formula, symmetry, method, remark, formation energy from the elements [eV/atom]
YMn2GeSi, I4mm, DFT (r2SCAN), doubtful, -0.59
V4Pt, R-3m, DFT (LDA), -, -0.30